rVV10 predicts that TlCuS in P4/nmm has a volume of 22 Å³ per atom.